Calculated properties

r2SCAN gives an O atom (bonded to 2 Ga and 1 Zn; to 2 Ga and 2 Zn without the defect; 2.19 Å from the defect) at an O vacancy (charge +2; the missing O was bonded to 2 Ga and 2 Zn; nearest metals Ga at 2.2 Å, Zn at 2.4 Å, Zn at 2.5 Å, Ga at 2.6 Å and Ga at 3.2 Å) in amorphous Ga-Zn-O with Ga:Zn = 1:1 (remark: not checked against measurements; a learned potential made the glass; without the cell's charged background, about 0.2 eV higher per unit of positive charge; with the core hole its sign may differ) an initial-state contribution to the O 1s binding energy shift from the average over O atoms in the defect-free film of 0.50 eV and an initial-state O 1s core-level binding energy shift relative to the same atom in the defect-free structure of 0.70 eV. r2SCAN predicts that an O atom (of a hydroxyl; neighbours Ga at 1.95 Å (which has 4 O), Zn at 2.23 Å (5 O), In at 2.42 Å (5 O); H at 0.984 Å; 0.98 Å from the defect) at an O vacancy holding two H (charge +2; as one H on metal and a hydroxyl; the missing O was bonded to 1 In, 1 Ga and 1 Zn; nearest metals Ga at 2.0 Å, In at 2.2 Å, Zn at 2.2 Å, Ga at 3.2 Å and Ga at 3.8 Å) in a-In–Ga–Zn–O with cation ratio In:Ga:Zn = 1:4:1 (remark: not checked against measurements; a learned potential made the glass; without the cell's charged background, about 0.2 eV higher per unit of positive charge; with the core hole its sign may differ) has an initial-state contribution to the O 1s binding energy shift from the average over O atoms in the defect-free film of 1.05 eV and an initial-state O 1s core-level binding energy shift relative to the same atom in the defect-free structure of 1.35 eV. r2SCAN gives an O atom (bonded to 3 Ga; 2.79 Å from the defect) at interstitial H (charge -1; as H on metal; nearest metals Ga at 1.6 Å, Ga at 2.5 Å, Ga at 2.9 Å, Ga at 3.0 Å and Ga at 3.2 Å) in amorphous Ga-Zn-O with Ga:Zn = 2:1 (remark: not checked against measurements; a learned potential made the glass; usually not the lowest form at this charge; without the cell's charged background, about 0.2 eV higher per unit of positive charge; with the core hole its sign may differ) an initial-state contribution to the O 1s binding energy shift from the average over O atoms in the defect-free film of 0.74 eV and an initial-state O 1s core-level binding energy shift relative to the same atom in the defect-free structure of -0.08 eV. r2SCAN predicts that an O atom (bonded to 3 Ga; 3.76 Å from the defect) at an O vacancy holding one H (charge -1; as H on metal; the missing O was bonded to 3 Ga; nearest metals Ga at 1.9 Å, Ga at 1.9 Å, Ga at 2.0 Å, Ga at 2.6 Å and Ga at 3.2 Å) in glassy Ga2O3 (remark: not checked against measurements; a learned potential made the glass; metals trap two of the electrons; without the cell's charged background, about 0.2 eV higher per unit of positive charge; with the core hole its sign may differ) has an initial-state contribution to the O 1s binding energy shift from the average over O atoms in the defect-free film of -0.08 eV and an initial-state O 1s core-level binding energy shift relative to the same atom in the defect-free structure of 0.13 eV. r2SCAN predicts that an O atom (bonded to 1 In and 3 Zn; 3.83 Å from the defect) at interstitial H (charge +1; as a hydroxyl; nearest metals Zn at 2.3 Å, Zn at 2.4 Å, Ga at 2.5 Å, Zn at 2.6 Å and Ga at 2.7 Å) in a-In–Ga–Zn–O with cation ratio In:Ga:Zn = 1:3:6 (remark: not checked against measurements; a learned potential made the glass; without the cell's charged background, about 0.2 eV higher per unit of positive charge; with the core hole its sign may differ) has an initial-state contribution to the O 1s binding energy shift from the average over O atoms in the defect-free film of 0.28 eV and an initial-state O 1s core-level binding energy shift relative to the same atom in the defect-free structure of 0.13 eV. r2SCAN predicts that an O atom (bonded to 4 In; 3.48 Å from the defect) at an O vacancy holding one H (charge +1; as H on metal; the missing O was bonded to 2 In and 2 Zn; nearest metals Zn at 1.8 Å, Zn at 2.0 Å, In at 2.1 Å, In at 3.0 Å and In at 3.7 Å) in amorphous In-Zn oxide (In:Zn = 2:1) (remark: not checked against measurements; a learned potential made the glass; includes a lasting rearrangement of the glass; without the cell's charged background, about 0.2 eV higher per unit of positive charge; with the core hole its sign may differ) has an initial-state contribution to the O 1s binding energy shift from the average over O atoms in the defect-free film of 0.39 eV and an initial-state O 1s core-level binding energy shift relative to the same atom in the defect-free structure of 0.03 eV. r2SCAN predicts that an O atom (bonded to 3 In; to 4 In without the defect; 2.63 Å from the defect) at an O vacancy (charge 0; the missing O was bonded to 4 In; nearest metals In at 1.7 Å, In at 2.2 Å, In at 2.4 Å, In at 2.8 Å and In at 3.3 Å) in amorphous In-Ga-O with In:Ga = 3:1 (remark: not checked against measurements; a learned potential made the glass; it may ionize in a larger cell; with the core hole its sign may differ) has an initial-state contribution to the O 1s binding energy shift from the average over O atoms in the defect-free film of 0.44 eV and an initial-state O 1s core-level binding energy shift relative to the same atom in the defect-free structure of 0.08 eV. r2SCAN gives an O atom (neighbours Ga at 1.77 Å (which has 3 O), Zn at 1.98 Å (4 O), In at 2.10 Å (5 O); 3.03 Å from the defect) at an O vacancy (charge 0; the missing O was bonded to 1 In and 2 Ga; nearest metals Ga at 1.6 Å, In at 1.9 Å, Ga at 2.4 Å, Zn at 2.8 Å and In at 3.6 Å) in a-In–Ga–Zn–O with cation ratio In:Ga:Zn = 1:2:1 (remark: not checked against measurements; a learned potential made the glass; with the core hole its sign may differ) an initial-state contribution to the O 1s binding energy shift from the average over O atoms in the defect-free film of 0.10 eV and an initial-state O 1s core-level binding energy shift relative to the same atom in the defect-free structure of 0.50 eV. r2SCAN predicts that an O atom (bonded to 1 In and 2 Ga; 2.95 Å from the defect) at an O vacancy holding one H (charge +1; as H on metal; the missing O was bonded to 1 In and 3 Ga; nearest metals Ga at 1.9 Å, Ga at 1.9 Å, Ga at 2.4 Å, In at 2.7 Å and Ga at 3.2 Å) in amorphous In-Ga oxide (In:Ga = 1:2) (remark: not checked against measurements; a learned potential made the glass; without the cell's charged background, about 0.2 eV higher per unit of positive charge; with the core hole its sign may differ) has an initial-state contribution to the O 1s binding energy shift from the average over O atoms in the defect-free film of -0.14 eV and an initial-state O 1s core-level binding energy shift relative to the same atom in the defect-free structure of 0.10 eV. r2SCAN gives an O atom (bonded to 2 Ga and 1 Zn; 2.65 Å from the defect) at interstitial H (charge +1; as a hydroxyl; nearest metals Ga at 2.4 Å, In at 2.5 Å, Zn at 2.6 Å, Zn at 2.7 Å and In at 3.2 Å) in amorphous In-Ga-Zn oxide (In:Ga:Zn = 2:1:3) (remark: not checked against measurements; a learned potential made the glass; includes a lasting rearrangement of the glass; without the cell's charged background, about 0.2 eV higher per unit of positive charge; with the core hole its sign may differ) an initial-state contribution to the O 1s binding energy shift from the average over O atoms in the defect-free film of -0.14 eV and an initial-state O 1s core-level binding energy shift relative to the same atom in the defect-free structure of 0.12 eV. r2SCAN predicts that an O atom (bonded to 4 In; to 3 In and 1 Ga without the defect; 3.67 Å from the defect) at an O vacancy (charge +2; the missing O was bonded to 2 In and 1 Ga; nearest metals In at 2.0 Å, In at 2.1 Å, Ga at 2.4 Å, In at 2.9 Å and Ga at 3.4 Å) in amorphous In-Ga-O with In:Ga = 2:1 (remark: not checked against measurements; a learned potential made the glass; includes a lasting rearrangement of the glass; without the cell's charged background, about 0.2 eV higher per unit of positive charge; with the core hole its sign may differ) has an initial-state contribution to the O 1s binding energy shift from the average over O atoms in the defect-free film of -0.20 eV and an initial-state O 1s core-level binding energy shift relative to the same atom in the defect-free structure of -0.17 eV. r2SCAN gives an O atom (bonded to 3 Ga; to 4 Ga without the defect; 3.52 Å from the defect) at an O vacancy holding two H (charge +2; as one H on metal and a hydroxyl; the missing O was bonded to 3 Ga; nearest metals Ga at 1.6 Å, Ga at 2.6 Å, Ga at 3.0 Å, Ga at 3.3 Å and Ga at 3.3 Å) in amorphous Ga-Zn-O with Ga:Zn = 5:1 (remark: not checked against measurements; a learned potential made the glass; without the cell's charged background, about 0.2 eV higher per unit of positive charge; with the core hole its sign may differ) an initial-state contribution to the O 1s binding energy shift from the average over O atoms in the defect-free film of 0.23 eV and an initial-state O 1s core-level binding energy shift relative to the same atom in the defect-free structure of -0.06 eV. r2SCAN predicts that an O atom (bonded to 2 In and 2 Zn; 3.32 Å from the defect) at an O vacancy (charge 0; the missing O was bonded to 2 In and 2 Zn; nearest metals In at 1.6 Å, In at 1.8 Å, Zn at 2.3 Å, Zn at 2.5 Å and Zn at 3.2 Å) in a-In–Ga–Zn–O with cation ratio In:Ga:Zn = 3:1:1 (remark: not checked against measurements; a learned potential made the glass; includes a lasting rearrangement of the glass; with the core hole its sign may differ) has an initial-state contribution to the O 1s binding energy shift from the average over O atoms in the defect-free film of -0.24 eV and an initial-state O 1s core-level binding energy shift relative to the same atom in the defect-free structure of 0.20 eV. r2SCAN gives an O atom (bonded to 1 In and 3 Zn; to 1 In and 2 Zn without the defect; 2.21 Å from the defect) at an O vacancy (charge +2; the missing O was bonded to 2 In and 2 Zn; nearest metals In at 2.1 Å, Zn at 2.4 Å, In at 2.5 Å, Zn at 2.7 Å and Zn at 2.9 Å) in a-In–Ga–Zn–O with cation ratio In:Ga:Zn = 5:1:3 (remark: not checked against measurements; a learned potential made the glass; includes a lasting rearrangement of the glass; without the cell's charged background, about 0.2 eV higher per unit of positive charge; with the core hole its sign may differ) an initial-state contribution to the O 1s binding energy shift from the average over O atoms in the defect-free film of 0.19 eV and an initial-state O 1s core-level binding energy shift relative to the same atom in the defect-free structure of 0.18 eV. r2SCAN gives an O atom (bonded to 4 Zn; 3.30 Å from the defect) at an O vacancy (charge 0; the missing O was bonded to 1 Ga and 2 Zn; nearest metals Zn at 1.6 Å, Zn at 1.6 Å, Ga at 2.4 Å, Zn at 2.7 Å and Zn at 2.8 Å) in amorphous Ga-Zn oxide (Ga:Zn = 1:5) (remark: not checked against measurements; a learned potential made the glass; with the core hole its sign may differ) an initial-state contribution to the O 1s binding energy shift from the average over O atoms in the defect-free film of -0.08 eV and an initial-state O 1s core-level binding energy shift relative to the same atom in the defect-free structure of -0.24 eV. r2SCAN predicts that an O atom (bonded to 4 In; 3.24 Å from the defect) at an O vacancy (charge +2; the missing O was bonded to 2 In and 2 Zn; nearest metals Zn at 2.4 Å, In at 2.5 Å, Zn at 2.7 Å, In at 2.8 Å and Zn at 2.9 Å) in amorphous In-Zn-O with In:Zn = 1:1 (remark: not checked against measurements; a learned potential made the glass; without the cell's charged background, about 0.2 eV higher per unit of positive charge; with the core hole its sign may differ) has an initial-state contribution to the O 1s binding energy shift from the average over O atoms in the defect-free film of 0.00 eV and an initial-state O 1s core-level binding energy shift relative to the same atom in the defect-free structure of 0.12 eV. r2SCAN gives an O atom (bonded to 1 In, 1 Ga and 2 Zn; 2.70 Å from the defect) at interstitial H (charge -1; as a hydroxyl; nearest metals Zn at 2.4 Å, Zn at 2.6 Å, Ga at 2.7 Å, In at 2.7 Å and In at 3.0 Å) in a-In–Ga–Zn–O with cation ratio In:Ga:Zn = 3:2:1 (remark: not checked against measurements; a learned potential made the glass; metals trap two of the electrons, and in HSE06 such forms are almost never as stable as charge +1; includes a lasting rearrangement of the glass; without the cell's charged background, about 0.2 eV higher per unit of positive charge; with the core hole its sign may differ) an initial-state contribution to the O 1s binding energy shift from the average over O atoms in the defect-free film of -0.15 eV and an initial-state O 1s core-level binding energy shift relative to the same atom in the defect-free structure of -0.38 eV. r2SCAN predicts that an O atom (bonded to 3 In and 1 Ga; 2.98 Å from the defect) at interstitial H (charge -1; as H on metal; nearest metals Zn at 1.6 Å, Ga at 1.8 Å, In at 2.8 Å, In at 3.1 Å and In at 3.3 Å) in a-In–Ga–Zn–O with cation ratio In:Ga:Zn = 2:1:2 (remark: not checked against measurements; a learned potential made the glass; usually not the lowest form at this charge; without the cell's charged background, about 0.2 eV higher per unit of positive charge; with the core hole its sign may differ) has an initial-state contribution to the O 1s binding energy shift from the average over O atoms in the defect-free film of -0.15 eV and an initial-state O 1s core-level binding energy shift relative to the same atom in the defect-free structure of 0.04 eV. r2SCAN predicts that an O atom (bonded to 4 Zn; 3.81 Å from the defect) at interstitial H (charge +1; as a hydroxyl; nearest metals Ga at 2.5 Å, Zn at 2.5 Å, Zn at 2.8 Å, Ga at 3.0 Å and Zn at 3.3 Å) in amorphous Ga-Zn-O with Ga:Zn = 1:2 (remark: not checked against measurements; a learned potential made the glass; includes a lasting rearrangement of the glass; without the cell's charged background, about 0.2 eV higher per unit of positive charge; with the core hole its sign may differ) has an initial-state contribution to the O 1s binding energy shift from the average over O atoms in the defect-free film of -0.12 eV and an initial-state O 1s core-level binding energy shift relative to the same atom in the defect-free structure of 0.11 eV. r2SCAN gives an O atom (bonded to 2 Ga and 1 Zn; 3.13 Å from the defect) at interstitial H (charge -1; as a hydroxyl; nearest metals Ga at 2.4 Å, Zn at 2.6 Å, In at 2.8 Å, Ga at 3.0 Å and Ga at 3.1 Å) in a-In–Ga–Zn–O with cation ratio In:Ga:Zn = 2:3:1 (remark: not checked against measurements; a learned potential made the glass; metals trap two of the electrons, and in HSE06 such forms are almost never as stable as charge +1; includes a lasting rearrangement of the glass; without the cell's charged background, about 0.2 eV higher per unit of positive charge; with the core hole its sign may differ) an initial-state contribution to the O 1s binding energy shift from the average over O atoms in the defect-free film of -0.37 eV and an initial-state O 1s core-level binding energy shift relative to the same atom in the defect-free structure of -0.14 eV. r2SCAN gives an O atom (bonded to 2 Ga and 1 Zn; 2.91 Å from the defect) at an O vacancy holding two H (charge 0; as two H on metals; the missing O was bonded to 1 Ga and 3 Zn; nearest metals Zn at 1.7 Å, Zn at 2.0 Å, Ga at 2.3 Å, Zn at 2.9 Å and Ga at 3.2 Å) in a-In–Ga–Zn–O with cation ratio In:Ga:Zn = 1:3:2 (remark: not checked against measurements; a learned potential made the glass; with the core hole its sign may differ) an initial-state contribution to the O 1s binding energy shift from the average over O atoms in the defect-free film of 0.32 eV and an initial-state O 1s core-level binding energy shift relative to the same atom in the defect-free structure of 0.10 eV. r2SCAN gives an O atom (bonded to 2 In, 1 Ga and 1 Zn; 3.27 Å from the defect) at an O vacancy holding one H (charge +1; as H on metal; the missing O was bonded to 1 In, 1 Ga and 1 Zn; nearest metals Zn at 1.8 Å, In at 2.0 Å, Ga at 2.5 Å, Ga at 3.3 Å and In at 3.7 Å) in amorphous InGaZnO4 (cooled at 3 K/ps) (remark: not checked against measurements; a learned potential made the glass; without the cell's charged background, about 0.2 eV higher per unit of positive charge; with the core hole its sign may differ) an initial-state contribution to the O 1s binding energy shift from the average over O atoms in the defect-free film of 0.29 eV and an initial-state O 1s core-level binding energy shift relative to the same atom in the defect-free structure of 0.14 eV. r2SCAN predicts that an O atom (bonded to 1 In and 3 Zn; 2.41 Å from the defect) at an O vacancy holding one H (charge -1; as H on metal; the missing O was bonded to 3 In and 1 Zn; nearest metals In at 1.6 Å, In at 2.0 Å, Zn at 2.3 Å, In at 2.7 Å and In at 3.6 Å) in amorphous In-Zn-O with In:Zn = 1:3 (remark: not checked against measurements; a learned potential made the glass; it may ionize in a larger cell; metals trap two of the electrons, and in HSE06 such forms are almost never as stable as charge +1; without the cell's charged background, about 0.2 eV higher per unit of positive charge; with the core hole its sign may differ) has an initial-state contribution to the O 1s binding energy shift from the average over O atoms in the defect-free film of -0.31 eV and an initial-state O 1s core-level binding energy shift relative to the same atom in the defect-free structure of -0.20 eV. r2SCAN predicts that an O atom (bonded to 3 In and 1 Ga; 3.29 Å from the defect) at interstitial H (charge +1; as a hydroxyl; nearest metals Ga at 2.6 Å, In at 2.6 Å, In at 2.8 Å, In at 3.0 Å and In at 3.3 Å) in a-In–Ga–Zn–O with cation ratio In:Ga:Zn = 4:1:1 (remark: not checked against measurements; a learned potential made the glass; the structure isn't a minimum in HSE06; includes a lasting rearrangement of the glass; without the cell's charged background, about 0.2 eV higher per unit of positive charge; with the core hole its sign may differ) has an initial-state contribution to the O 1s binding energy shift from the average over O atoms in the defect-free film of 0.65 eV and an initial-state O 1s core-level binding energy shift relative to the same atom in the defect-free structure of 0.15 eV. r2SCAN predicts that an O atom (bonded to 2 In and 2 Zn; 3.06 Å from the defect) at an O vacancy holding one H (charge +1; as H on metal; the missing O was bonded to 4 Zn; nearest metals Zn at 1.9 Å, Zn at 1.9 Å, Zn at 1.9 Å, Zn at 2.2 Å and Ga at 3.4 Å) in a-In–Ga–Zn–O with cation ratio In:Ga:Zn = 5:1:6 (remark: not checked against measurements; a learned potential made the glass; without the cell's charged background, about 0.2 eV higher per unit of positive charge; with the core hole its sign may differ) has an initial-state contribution to the O 1s binding energy shift from the average over O atoms in the defect-free film of 0.18 eV and an initial-state O 1s core-level binding energy shift relative to the same atom in the defect-free structure of 0.04 eV. r2SCAN gives an O atom (bonded to 2 In and 2 Zn; 3.69 Å from the defect) at an O vacancy (charge +2; the missing O was bonded to 1 In, 2 Ga and 1 Zn; nearest metals Zn at 2.2 Å, Ga at 2.3 Å, Ga at 2.4 Å, In at 2.5 Å and Zn at 3.4 Å) in a-In–Ga–Zn–O with cation ratio In:Ga:Zn = 3:1:2 (remark: not checked against measurements; a learned potential made the glass; without the cell's charged background, about 0.2 eV higher per unit of positive charge; with the core hole its sign may differ) an initial-state contribution to the O 1s binding energy shift from the average over O atoms in the defect-free film of 0.17 eV and an initial-state O 1s core-level binding energy shift relative to the same atom in the defect-free structure of 0.03 eV. r2SCAN gives an O atom (bonded to 1 In and 3 Zn; 3.15 Å from the defect) at interstitial H (charge -1; as a hydroxyl; nearest metals Zn at 2.3 Å, Zn at 2.5 Å, Zn at 2.5 Å, Zn at 2.5 Å and In at 2.8 Å) in amorphous In-Zn-O with In:Zn = 1:5 (remark: not checked against measurements; a learned potential made the glass; it may ionize in a larger cell; metals trap two of the electrons, and in HSE06 such forms are almost never as stable as charge +1; includes a lasting rearrangement of the glass; without the cell's charged background, about 0.2 eV higher per unit of positive charge; with the core hole its sign may differ) an initial-state contribution to the O 1s binding energy shift from the average over O atoms in the defect-free film of -0.06 eV and an initial-state O 1s core-level binding energy shift relative to the same atom in the defect-free structure of -0.58 eV. r2SCAN gives an O atom (neighbours Ga at 1.89 Å (which has 5 O), Ga at 2.00 Å (5 O), In at 2.18 Å (7 O), In at 2.29 Å (6 O)) in amorphous In-Ga oxide (In:Ga = 1:1) (defect-free, quenched sample 8) (remark: not checked against measurements; a learned potential made the glass) an initial-state contribution to the O 1s binding energy shift from the average over O atoms in the defect-free film of -0.09 eV. r2SCAN gives an O atom (bonded to 3 Ga; 2.79 Å from the defect) at an O vacancy holding two H (charge +2; as one H on metal and a hydroxyl; the missing O was bonded to 3 Ga; nearest metals Ga at 1.8 Å, Ga at 2.1 Å, Ga at 2.1 Å, Ga at 3.1 Å and Ga at 3.6 Å) in amorphous In-Ga oxide (In:Ga = 1:5) (remark: not checked against measurements; a learned potential made the glass; without the cell's charged background, about 0.2 eV higher per unit of positive charge; with the core hole its sign may differ) an initial-state contribution to the O 1s binding energy shift from the average over O atoms in the defect-free film of 0.20 eV and an initial-state O 1s core-level binding energy shift relative to the same atom in the defect-free structure of 0.12 eV.